Calculated properties

Calculations on a vacuum-separated Hf0.5Zr0.5O2 (010) slab containing 6 cation planes and constructed from the non-centrosymmetric orthorhombic structure (space group Pca2_1) (polar axis c, Hf and Zr in alternate planes, 2×1 cell, bare, doped with 2 La for Hf and 1 O vacancy per 53 Å² cell, dopants in the second cation layer) with PBEsol on r2SCAN+rVV10 geometries (remark: the same calculation in r2SCAN+rVV10 missed its lab check; includes a move of the O vacancy to the surface; the doped film is only metastable with the dopants in the middle) yield a segregation energy relative to the film center (negative if favorable) of 0.009 eV per La.
Calculations on a 3-atom Ta cluster on α-cristobalite SiO2(101) with 2.4 OSiMe3 and 2.4 OH per nm² (lowest form found, unreacted with the surface) with r2SCAN+rVV10 (remark: this method missed its lab check; an atom lies within the surface; may include a change of the surface itself; rests on an intact structure that is metastable against reacting with the surface) yield a ΔE for detaching one adatom to infinite separation on the surface of 4.73 eV.
With r2SCAN+rVV10, we obtain for the SnSSe-on-PtSe2 bilayer, AbC BcA stacked, with the SnSSe layer ordered S-Sn-Se upward (sites lettered from the bottom, anions in capitals, strained to a common lattice) (remark: not checked against measurements) a relative energy with respect to AbC AbC stacking of -1.27 meV per unit cell, a d_int (distance between the layers' facing atomic planes) of 3.026 Å, an electrostatic potential jump from the vacuum below to the vacuum above of 279.1 mV, an ω_shear (rigid layers) of 16.5 cm⁻¹, an interlayer breathing frequency ω_LB in the rigid-layer model of 28.2 cm⁻¹ and an electron transfer from the bottom layer to the top layer of 1.70 ×10¹² cm⁻².
Calculations on the band of the symmetric Hf-O stretch of O bonded to Hf and two Sn (mixed with the skeletal bend at Sn bonded to six O; one mode per cell) at the reacting site after the step HfCl4 → HfCl3* + Cl* on bare rutile SnO2(110) (1.3 nm² cell) with rev-vdW-DF2 (remark: such values missed their lab check in r2SCAN+rVV10; the product may have lower forms) yield a harmonic frequency of 631 cm⁻¹.